- TiN(111), with a full layer of F in the places of the next N, HfCl4 adsorbed, 0.93 nm² cell: r2SCAN+rVV10 (remark: not checked against measurements) molecular E_ads, negative for exothermic adsorption -0.44 eV
- the gas-phase dissociation Hf(NEt2) → Hf + NEt2: ωB97M-V//ωB97X-D3(BJ) (remark: not checked against measurements; an atom's spin-orbit lowering may be too small) bond dissociation energy (BDE) at 0 K 3.82 eV
- bulk ZnO (P63mc) in which magnesium occupies 6.25% of the zinc positions (impurity density 2.6×10²¹ cm⁻³), non-SOC calculation, ordered array of neutral impurities, host at its undoped r2SCAN lattice constants: HSE06 on r2SCAN geometries (remark: this method missed its lab check) theoretical ΔE_g on doping (host-like band edges) 0.131 eV
- bond-breaking step MoO2Br2* → MoOBr2* + O* on oxygen-precovered molybdenum (110), 10.7 O nm⁻², slab area 1.12 × 10⁻¹⁴ cm² per cell: harmonic transition-state theory on r2SCAN+rVV10//rev-vdW-DF2 (remark: the same calculation in rev-vdW-DF2 missed its lab check on clean surfaces' barriers; the layer has a lower arrangement that the search missed; the saddle has no imaginary mode on a rigid slab; the layer rearranges into a higher form than its reference, and a lower one may exist; an earlier saddle may be higher; may be too fast, as any rise to the separated fragments isn't counted) log10(reaction probability per collision from the gas) at 300 °C, site blocking by the layer ignored 0.0
- AlAs in F-43m, S_As at the ISF on the (111) plane, defect charge of +1: HSE06 on r2SCAN geometries (remark: not checked against measurements) dopant segregation energy at the site closest to the fault plane, taken from the side of the polar fault with the lower dopant energy, negative values meaning segregation is favored 0.027 eV, minimum segregation energy over sites near the planar fault, for the side of the polar fault on which the defect has the lower energy, negative if bound to the fault 0.002 eV
- model SiOCH: methylated a-SiO2, 2.8 Si-CH3 nm⁻², 1.4 OH nm⁻², tris(dimethylamino)(methyl)silane adsorbed, 1.45 nm² of surface per supercell: transition-state theory on optB88-vdW//r2SCAN+rVV10 (remark: not checked against measurements; one patch of a glass that a learned potential made; the slab may have a lower form) Arrhenius E_a for molecular desorption at 250 °C 0.98 eV, log10(k_des/s⁻¹) for molecular desorption at 150 °C 6.8, log10(k_des/s⁻¹) for molecular desorption at 250 °C 9.0, log10(k_des/s⁻¹) for molecular desorption at 350 °C 10.5, log10(k_des/s⁻¹) for molecular desorption at 450 °C 11.6
- SiC in P63mc, basal 90° Shockley partial, 4H polytype, Burgers vector 1/3⟨1-100⟩, line along ⟨11-20⟩, glide plane (0001), core structure: glide set, with the single-period reconstruction, dipole array with cores 19 Å apart: dielectric-dependent r2SCAN hybrid on r2SCAN geometries (remark: not checked against measurements) average line energy of the C- and Si-terminated dislocation cores, sum of core, elastic strain and fault terms 1.505 eV/Å
- NiSi2, (553) surface, fluorite structure, unreconstructed, terrace ending in a whole Si-Ni-Si layer, vicinal to (111), third lowest-energy edge termination in PBEsol at midway chemical potentials, whose least coordinated atom is Si with 4 neighbours, with 1 more Si atom per period than the crystal and its terraces would have: GGA-PBEsol (remark: not checked against measurements) E_vac − E_F 4.81 eV
- amorphous form of InGaZnO4, O atom (bonded to 2 Ga and 2 Zn; 3.41 Å from the defect) at an O vacancy holding one H (charge +1; as H on metal; the missing O was bonded to 2 Ga and 1 Zn; nearest metals Zn at 2.2 Å, Ga at 2.2 Å, Ga at 2.4 Å, Zn at 2.8 Å and Ga at 3.2 Å): r²SCAN (remark: such values missed their lab check; a learned potential made the glass) NQCC C_Q for ¹⁷O 3.09 MHz, asymmetry parameter η of the electric field gradient tensor 0.30
- β-Ga2O3:F (C2/m) with [F] = 1.6×10²¹ cm⁻³ (2.78% of the O sites), periodically repeated neutral dopants, site with 3 Ga neighbors (1 tetrahedrally coordinated), r2SCAN lattice constants of the pristine host, site symmetry m, no SOC: HSE06 on r2SCAN geometries (remark: this method missed its lab check; another form is close in energy, and other methods may prefer it) electron optical effective mass along a from the rigid bands of the pristine host at equal carrier density 0.482 m_0, conductivity effective mass along b for the undoped host with rigid bands filled to the same electron concentration 0.460 m_0, m*_opt ⊥ ab (rigid-band model of the undoped host at the same electron density) 0.457 m_0
- Si(110):H with one Si–H bond per top-layer atom, reaction Si-H* + BCl3 → Si-Cl* + BHCl2, 1.25 nm² of surface per supercell: rev-vdW-DF2//r2SCAN+rVV10 (remark: r2SCAN+rVV10 missed its lab check on barriers) ΔE‡ (from the adsorbed state) 0.92 eV, energy of the transition state with respect to the separated reactants 0.64 eV
- shorted metal-ferroelectric-metal structure of Pca2_1 Hf0.5Zr0.5O2(001) with Mo(110) as top and bottom electrodes, abrupt-interface single-domain slab with 8 cation planes, ordered cation arrangement, film lattice imposed in plane on bcc Mo, zero of polarization at cubic fluorite, 1/2 F inserted at the top interface per topmost cation, P toward the top electrode: RPBE on r2SCAN+rVV10 geometries (remark: the same calculation in HSE06 missed its lab check) Φ_n (P pointing away from the interface) 1.48 eV, electron injection barrier at the electrode to which the polarization points 1.57 eV, φ_Bp at the interface where P points from the electrode into the film 2.67 eV, Φ_p (P pointing toward the interface) 2.58 eV
- brookite TiO2 with 4 Sn for Ti in 8 formula units, one quasi-random cell, stress-free: HSE06 on r2SCAN+rVV10 geometries (remark: the same calculation in r2SCAN+rVV10 missed its lab check; these methods wrongly put other TiO2 phases below rutile; the brookite cell's phonons weren't tested) energy relative to rutile 55.8 meV per formula unit
- one Nb atom on free-standing monolayer 1H-WS2 with two S vacancies, one in each face and as close as they can be, where it lands, in a periodic sheet of 79 atoms: HSE06+rVV10 on r2SCAN+rVV10 geometries highest occupied level relative to vacuum on the atom side -5.09 eV, lowest unoccupied molecular orbital (LUMO) energy with respect to the vacuum on the atom's side of the sheet -3.89 eV
- m-Hf0.5Zr0.5O2 (110) slab in vacuum (P21/c, 8 cation layers), alternating Hf and Zr planes, 3 H2O adsorbed per 38 Å² cell on each surface: r2SCAN+rVV10 (remark: not checked against measurements; sensitive to the arrangement of H) mean bond length in cation plane 1 from the higher-E_vac surface 2.133 Å, mean bond length in cation plane 2 from the higher-E_vac surface 2.134 Å, mean bond length in cation plane 3 from the higher-E_vac surface 2.136 Å, mean bond length in cation plane 4 from the higher-E_vac surface 2.136 Å, mean bond length in cation plane 5 from the higher-E_vac surface 2.136 Å, mean bond length in cation plane 6 from the higher-E_vac surface 2.136 Å
- hydroxylated cubic bixbyite In2O3(111) (3.4 bridging OH/nm²), C atom (in C6H6N; bonded to N and 2 C) of the adsorbed product of the step OH* + aniline → NHPh* + H2O, at a coverage of 0.56/nm²: r2SCAN ΔSCF on r2SCAN+rVV10 geometries (remark: the product may have lower forms) C 1s BE (vs. E_vac of the adsorbate-free surface, one-point calibration to experiment) 290.01 eV
- e + RuBr2 → Br + RuBr+ + 2e (dissociative ionization, gas phase): B2GP-PLYP-D3(BJ)//ωB97X-D3(BJ) (remark: not checked against measurements) thermochemical reaction threshold ΔE(0 K) 11.39 eV
- zinc-blende InP, vacant P site (VP), defect charge of -1: r²SCAN (remark: the vacancy's electrons may be shared out unevenly) average net Bader charge of 4 indium atoms at a distance of 2.2 Å from the defect centre 0.58 e, average net Bader charge of 4 phosphorus atoms at a distance of 3.8 Å from the defect centre -0.82 e, average net Bader charge of 8 phosphorus atoms at a distance of 4.2 Å from the defect centre -0.83 e, q_Bader(In) for one atom 5.0 Å from the defect center 0.81 e
- perovskite SrHfO3 with 1 Al substituting for Hf and 1 H interstitial per 8 formula units, most favorable arrangement found, cell and ions relaxed, space group P1, pseudo-cubic axes with a ≤ b ≤ c, monodomain fixed-strain response at 0 K: r2SCAN+rVV10 with PBEsol's Born charges and ε∞ (remark: this method missed its lab check) isotropic average of the static dielectric tensor 27.9, static κ along the a axis 27.0, b-axis static dielectric constant 27.6, static permittivity parallel to the c axis 29.3
- second intermediate in the aqueous cleavage of the Si-N bond of Si(NHSiH3)2(OH)-NHSiH3 (a cluster model of silicon nitride) by HF with HCl, 3 further explicit waters, etchant at 1 mol/L, its parts already together, associative path; at this point: adduct: ωB97M-V/SMD//B3LYP-D4 Wiberg bond order (WBO) of the silicon–nitrogen bond to the leaving group 0.54, IAO-derived charge of the silicon center 1.81 e, net atomic charge of the leaving N from IAO population analysis -0.97 e, Wiberg bond index (WBI) for the new Si-F bond 0.48
- H3PO4-promoted aqueous hydrolysis of the Si-Si bond of SiH(SiH3)2-SiH3 (Si cluster model), 3 additional explicit H₂O, etchant at 1 mol L⁻¹, associative reaction path: LC-ωPBE-D3(BJ)/SMD//B3LYP-D4 (remark: this method missed its lab check) Gibbs free energy of association of the separated reactants into the reactant complex at 25 °C 24.3 kJ mol⁻¹, ΔG_IM relative to the sum of the isolated reactants (adduct intermediate, T = 25 °C) 153.0 kJ mol⁻¹, free energy of the second transition state (Si–Si bond breaking with hydrogen transfer) with respect to the isolated reactants at 25 °C 171.1 kJ mol⁻¹, G(product complex) − G(separated reactants) at 25 °C -15.7 kJ mol⁻¹
- the gas-phase ion-pair formation e⁻ + Cr(OH) → Cr⁺ + OH⁻ + e⁻: ωB97M-V//ωB97X-D3(BJ) (remark: not checked against measurements) thermochemical reaction threshold ΔE(0 K) 8.71 eV
- TiCl4 adsorbed on chlorinated α-Al2O3(0001), with 5.1 terminal Cl and 5.1 bridging OH per nm², coverage 0.73 per nm², intact: rev-vdW-DF2//r2SCAN+rVV10 (remark: not checked against measurements) E_ad (negative values indicate attraction to the surface) -0.22 eV
- ordered In0.75Al0.25As in P-43m, N at an interstitial site (N(i)), alloy with an ordered atomic arrangement: DD-RSH-CAM (remark: a lower state may be missing; spin-orbit coupling matters here, and is left out; this method missed its lab check) donor level (1+/0) above E_v 0.36 eV, donor level (1+/0) below E_c 0.80 eV, acceptor level (0/1−) above E_v 1.03 eV, acceptor level (0/1−) below E_c 0.12 eV
- amorphous oxide with a metal composition of In:Ga:Zn = 2:1:1, O atom (bonded to 1 In and 2 Ga; 3.26 Å from the defect) at interstitial H (charge -1; as H on metal; nearest metals Ga at 1.6 Å, In at 2.1 Å, Ga at 2.9 Å, Ga at 3.3 Å and Ga at 3.7 Å): HSE06 on r2SCAN geometries (remark: such values missed their lab check; a learned potential made the glass; usually not the lowest form at this charge; includes a lasting rearrangement of the glass) NQCC C_Q for ¹⁷O 4.85 MHz
- asymmetric Σ17 61.9° (1 -5 5)/(-7 -1 1) GB in fluorite-type CoSi2 with interstitial C, ML-potential energy ranking 76 of 107 (1 = lowest energy), solute loading 0.99 atoms per nm²: r2SCAN + Landauer transport (remark: this method missed its lab check on pure metals' clean boundaries; may depend on the cell's size; may not be converged) solute-induced increase in specific grain boundary resistance 0.1 fΩ m², ASR (area-specific resistance) 3.07 fΩ m², 1 − T̄ for electrons incident from the (1 -5 5) grain (T̄ = mean transmission probability) 71.1 %, 1 − T̄ for electrons incident from the (-7 -1 1) grain (T̄ = mean transmission probability) 70.8 %, Landauer G/A 0.2314 ×10¹⁵ S/m²
- monoclinic HfO2 in P2_1/c, F-for-O substitution (FO), most favourable atomic arrangement for each defect charge: HSEsol (remark: not checked against measurements) acceptor level (0/1−) above E_v 5.62 eV, rate of change with pressure of E_T − E_V for the (0/-1) level 22 meV/GPa, pressure derivative of the (0/-1) level depth below the conduction-band minimum -10 meV/GPa
- IrCl3(ad) + SiI3(ad) → IrCl2(ad) + SiClI3(ad) on IrSi(011) (Si termination, b < a < c): rev-vdW-DF2 (remark: a lower path, on which other bonds change too, may exist; the barrier may be far too high, as the path may not begin at the reactant's lowest pose; further bonds break past the saddle) iridium-chlorine distance in the activated complex (bond being broken) 2.95 Å, Cl···Si distance in the TS geometry (bond making) 2.49 Å, absolute value of the transition-state imaginary frequency, frozen slab 134 1/cm, q_Bader(ads) at the TS -1.35 e, zero-point vibrational energy correction to the forward reaction barrier -0.01 eV
- Cl substituting for Co at the coincidence interface of Si-terminated CoSi2(111) with β-Si3N4(0001), one solute atom per 0.49 nm², with Si3N4 strained -1.2% and -1.2% to fit a 4:1 surface-cell match at 0° rotation: r²SCAN (remark: this method missed its lab check; an idealized interface, with no sites tried inside the Si3N4; may not be fully relaxed; the fracture surfaces are metastable; includes a transfer of charge that parted faces wouldn't have) Rice-Wang change in work of separation per solute atom, solute on the Si3N4 fracture surface (negative if embrittling) -2.08 eV, solute-induced change in the work of separation per unit area, with the solute left on the Si3N4 fracture surface -0.68 J/m^2
- Pd3Ga7 in Im-3m, r2SCAN lattice parameters and atomic positions: r²SCAN ballistic-limit conductance per cross-sectional area, current crossing the (001) plane 0.449 ×10¹⁵ S/m², ballistic-limit conductance per cross-sectional area, current crossing the (110) plane 0.414 ×10¹⁵ S/m², ballistic-limit conductance per cross-sectional area, current crossing the (111) plane 0.425 ×10¹⁵ S/m²
- reaction H2O2 + Zn(OH)(OGa(OH)2(H2O))(H2O)2 → Zn(OH)(OOH)(H2O)2 + Ga(OH)3(H2O) in water, 1 mol dm⁻³ in pure water, undissociated forms, no explicit solvent: ωB97M-V/C-PCM//B3LYP-D4 (remark: checked against only a few measurements) G(products) − G(reactants) at 25 °C 85.8 kJ mol⁻¹
- reaction C2H2* → 2 CH* on N-terminated ε-TaN(10-11): RPBE//rev-vdW-DF2 (remark: not checked against measurements) reaction energy E_rxn, non-interacting separate adsorbates -0.51 eV